Calculated properties

Compound  System  Functional  Remark  Result
surface-bound SiH₃I on silicon-terminated TaSi₂(10-12)  -  r2SCAN+rVV10//rev-vdW-DF2  the same calculation in rev-vdW-DF2 missed its lab check  E_ads (negative if bound) -0.43 eV; formation energy E_f with respect to gaseous SiH₄, HI and H₂ -1.12 eV
HF adsorbed at the bare (001) face of monoclinic WO₃  molecularly adsorbed at 0.92 per nm²  RPBE-D3//r2SCAN+rVV10  not checked against measurements  adsorption energy E_ads (negative = exothermic) -0.37 eV
atomic Br adsorbed on hydroxylated anatase TiO2(001), with 4.7 terminal OH per nm²  0.78/nm² coverage  HSE06-D3//r2SCAN+rVV10  not checked against measurements; the real surface's reconstruction is left out  adsorption energy E_ads (negative = exothermic) -0.51 eV; adsorption energy relative to ½ Br₂ 0.64 eV
[AlMe2(OiPr)]2 adsorbed on bare Cu(111)  molecularly adsorbed at 0.67 per nm²  r2SCAN+rVV10  this method missed its lab check  adsorption energy E_ads (negative = exothermic) -1.18 eV
CH₃ on Ni-terminated δ-Ni₂Si(100), indexed with b < a < c  -  RPBE//rev-vdW-DF2  the same calculation in rev-vdW-DF2 missed its lab check  E_ads (negative if bound) -1.64 eV; energy of formation from CH₄(g) and H₂(g) 0.73 eV
RuO₄ on Ru(0001) with 5.9 preadsorbed NH per nm²  simulation cell of 1.02 nm² in the surface plane  optB88-vdW//rev-vdW-DF2  the same calculation in rev-vdW-DF2 missed its lab check on clean surfaces; an adsorbed state may be short-lived  E_ads (negative if bound) -4.03 eV
W(NtBu)2(NMe2)2 adsorbed on amorphous SiO2 with 4.1 OH per nm²  molecularly adsorbed at 0.34 per nm²  rev-vdW-DF2//r2SCAN+rVV10  the same calculation in r2SCAN+rVV10 missed its lab check; one small patch, and a learned potential made the glass; the surface is metastable, as it has a lower form  adsorption energy E_ads (negative = exothermic) -1.16 eV
Al(CH₃)I₂ on the Al-terminated (001) surface of θ-phase CuAl₂  -  r2SCAN+rVV10//rev-vdW-DF2  the same calculation in rev-vdW-DF2 missed its lab check  E_ads (negative if bound) -1.91 eV; E_form using solid Al and CH₄, HI and H₂ gases as references -3.23 eV
GaMe2Cl adsorbed on hydroxylated α-Al2O3(0001), with 15.3 bridging OH per nm²  molecularly adsorbed at 0.73 per nm²  rev-vdW-DF2//r2SCAN+rVV10  not checked against measurements; counts from the monomer, though the vapour can be largely dimers  adsorption energy E_ads (negative = exothermic) -1.30 eV
SiBr3Cl adsorbed on Si-terminated Mo3Si(110)  -  RPBE//rev-vdW-DF2  the same calculation in rev-vdW-DF2 missed its lab check  E_ads (negative if bound) 0.42 eV; E_f (vs. HCl(g), SiH₄(g), HBr(g), H₂(g)) -2.23 eV
adsorbed HI on the Ru/Si-terminated (110) surface of CsCl-type RuSi  -  rev-vdW-DF2  this method missed its lab check  E_ads (negative if bound) -0.56 eV
AlMe2(OiPr) adsorbed on bare CoSi2(111), ending in a Si-Co-Si trilayer  molecularly adsorbed at 0.91 per nm²  r2SCAN+rVV10  not checked against measurements; counts from the monomer, though the vapour can be largely dimers; at best metastable, as a reacted form is lower in r2SCAN+rVV10  adsorption energy E_ads (negative = exothermic) -2.42 eV
TaF₅(ads) on β-Si₃N₄(0001), surface termination 6.0 NH₂/nm² + 6.0 NH/nm²  molecularly adsorbed at 0.67 per nm²  ωB97M-V//r2SCAN+rVV10  not checked against measurements; counts from the monomer, though the vapour can be largely dimers  adsorption energy E_ads (negative = exothermic) -1.91 eV
adsorbed SiH₂Cl₂ on fluorinated bixbyite-phase In₂O₃(111) with a bridging F density of 3.4 nm⁻²  molecularly adsorbed at 0.56 per nm²  rev-vdW-DF2//r2SCAN+rVV10  not checked against measurements; partly dissociated, with a bond stretched by over 18%; at best metastable, as a reacted form is lower in r2SCAN+rVV10; a bond of the surface opens  adsorption energy E_ads (negative = exothermic) -1.12 eV
H2S adsorbed on bare In0.5Ga0.5As(110)  coverage 0.69 per nm², intact  r2SCAN+rVV10  this method missed its lab check; the alloy is an ordered stand-in  adsorption energy E_ads (negative = exothermic) -0.82 eV
TMA on the clean NiAl(110) surface  molecularly adsorbed at 1.08 per nm²  vdW-DF2  the same calculation in r2SCAN+rVV10 missed its lab check; counts from the monomer, though the vapour can be largely dimers  adsorption energy E_ads (negative = exothermic) -0.45 eV
SiMe2Cl2 adsorbed on bare Ir(111)  coverage 0.98 per nm², intact  vdW-DF2  the same calculation in r2SCAN+rVV10 missed its lab check; at best metastable, as a reacted form is lower in r2SCAN+rVV10  adsorption energy E_ads (negative = exothermic) -0.44 eV
MoO₂Cl₂ on unpassivated InP(110)  molecularly adsorbed at 0.68 per nm²  r2SCAN+rVV10  this method missed its lab check  adsorption energy E_ads (negative = exothermic) -1.60 eV
trifluoroacetylacetone (enol) adsorbed on bare W(110)  coverage 0.88 per nm², intact  r2SCAN+rVV10  this method missed its lab check  adsorption energy E_ads (negative = exothermic) -3.37 eV
atomic O adsorbed on Si0.5Ge0.5(100), with OH on each dimer's Si and H on its Ge, on alternate sides of the row  0.82/nm² coverage  r2SCAN+rVV10  not checked against measurements; one random arrangement of the alloy; a bond of the surface opens  adsorption energy E_ads (negative = exothermic) -6.74 eV; adsorption energy relative to ½ O₂ -3.91 eV
adsorbed ZrCl₄ on bare Pt(111)  molecularly adsorbed at 0.94 per nm²  r2SCAN+rVV10  this method missed its lab check  adsorption energy E_ads (negative = exothermic) -2.10 eV
SiH2(NHtBu)2 adsorbed on fluorinated β-Ga2O3(010), with 2.9 terminal F and 8.7 bridging F per nm²  coverage 0.49 per nm², intact  rev-vdW-DF2//r2SCAN+rVV10  not checked against measurements; the surface is metastable, as it has a lower form; at best metastable, as a reacted form is lower in r2SCAN+rVV10; a bond of the surface opens  adsorption energy E_ads (negative = exothermic) -2.03 eV
H₂S on Si(110) terminated by one H atom per surface Si atom  molecularly adsorbed at 0.80 per nm²  r2SCAN+rVV10  not checked against measurements  adsorption energy E_ads (negative = exothermic) -0.15 eV
atomic O adsorbed on GaN(0001), with three F for every four top Ga atoms  0.95/nm² coverage  r2SCAN+rVV10  not checked against measurements; the slab has an unscreened polarization field; a bond of the surface opens  adsorption energy E_ads (negative = exothermic) -2.92 eV; adsorption energy relative to ½ O₂ -0.09 eV